Task: estimate the r²SCAN result for HoCoIn5 in P4/mmm.
Answer: electrons per atom (filled shells, Ho 5d) 2.5, band centre from the Fermi level (filled shells, Ho 5d) -2.52 eV, electrons per atom (filled shells, Co 3d) 8.0, band centre from the Fermi level (filled shells, Co 3d) -1.36 eV, electrons per atom (filled shells, In 5s) 1.1 and band centre from the Fermi level (filled shells, In 5s) -5.92 eV

Task: estimate the r²SCAN result for RbLaF4 in P4/mmm.
Answer: nearest neighbours (La–F) 2.44 Å and nearest neighbours (Rb–F) 2.82 Å